We ran RPBE on r2SCAN geometries on Ga diffusion via vacancies in Al (Fm-3m) (substituting for Al, as a complex with a vacant Al site) (remark: not checked against measurements) and found that its Em (3D) is 0.61 eV, its maximum saddle-point energy of the dopant-moving jumps, with the lowest dopant–vacancy pair as zero is 0.35 eV and its Eb(solute–vacancy), with Eb > 0 for attraction is 0.08 eV.
When diffusion of the pair of substitutional Cl and a vacancy on Ir sites along the Σ3 (111)[1-10] symmetric tilt grain boundary in CsCl-type IrAl is calculated with DFT-PBEsol (remark: not checked against measurements; a lower path may exist), the barrier height for diffusive migration along [1-10] is 3.10 eV, the barrier height for diffusive migration along [11-2] is 3.10 eV, the minimum migration barrier over directions, relative to the bulk value is -1.62 eV and the migration barrier in the easiest direction minus the bulk's, plus the segregation energy is -4.18 eV.
When Mg diffusion via vacancies in IrSi (Pnma) (substitutional on the Si site, paired with a Si vacancy, b < a < c setting) is calculated with PBEsol on r2SCAN geometries (remark: not checked against measurements; an upper bound; activation energies built on it missed their lab check), the energy barrier for migration parallel to [010] is 1.29 eV, the upper bound on the migration barrier for three-dimensional diffusion is 2.05 eV and the maximum saddle-point energy of the dopant-moving jumps, with the lowest dopant–vacancy pair as zero is 0.27 eV.
When diffusion of the pair of substitutional Ge and a vacancy on Si sites along the Σ5 (001) twist grain boundary in diamond-cubic Si (charge 0) is calculated with DFT-PBEsol (remark: not checked against measurements), the barrier height for diffusive migration along [310] is 1.87 eV, the minimum migration barrier over directions, relative to the bulk value is 1.53 eV and the migration barrier in the easiest direction minus the bulk's, plus the segregation energy is -0.51 eV.